We ran r2SCAN on HSE06 geometries on the V_{Si}-Al_{Si} associate in silicon (charge -2, spin 1/2, about C2h symmetry, nucleus: Si with 4 Si at 2.34 to 2.37 Å, 2.36 Å from the atom with the most spin, mean of 4 alike) (remark: the isotropic part lacks core polarization) and found that its Si-29 contact hyperfine constant is -4.68 MHz and its anisotropic part b of the silicon-29 hyperfine interaction (where A∥ = a + 2b) is -2.67 MHz.